Calculated properties

Calculations on an O atom (bonded to 1 Ga and 2 Zn; 1.85 Å from the defect) at interstitial H (charge +1; as a hydroxyl; nearest metals Ga at 2.3 Å, Ga at 2.4 Å, Zn at 2.6 Å, Zn at 2.6 Å and Ga at 2.9 Å) in amorphous InGaZnO4 with LAK on r2SCAN geometries (remark: such values missed their lab check; a learned potential made the glass) yield a ¹⁷O C_Q of -4.49 MHz.